## trigonal boron monosulfide (P3̄m1)
hybrid DFT (HSE06) results
computed minimum direct energy gap: 4.49 eV
mass density: 2.20 g cm⁻³

## tetragonal Ra₃Ba₂Zr₃O₁₁ (P4/mmm)
hybrid DFT (HSE06) results
computed minimum direct energy gap: 4.66 eV

## tetragonal cadmium gallium telluride (I4̄2m)
HSEsol results
computed minimum direct energy gap: 1.20 eV
mass density: 5.80 g cm⁻³
energy relative to the most stable decomposition products: 16 meV/atom
observed: CdGa2Te4 (defect chalcopyrite, I-4): density = 5.77 g/cm³

## rhombohedral sodium yttrium carbonate (R3̄c)
hybrid DFT (HSE06) results
computed minimum direct energy gap: 6.87 eV

## hexagonal TlBiPo₂ (P6₃/mmc)
hybrid DFT (HSE06) results
computed minimum direct energy gap: 0.42 eV

## tetragonal Mg₂BeN₂ (I4/mmm)
r2SCAN+rVV10 results
computed minimum direct energy gap: 2.76 eV

## rhombohedral Ba₂TiO₃(TeO₃) (R3m)
r2SCANh results
computed minimum direct energy gap: 3.79 eV
mass density: 6.01 g cm⁻³
energy relative to the most stable decomposition products: 110 meV/atom

## hexagonal KCuSe (P6₃/mmc)
hybrid DFT (HSE06) results
computed minimum direct energy gap: 1.35 eV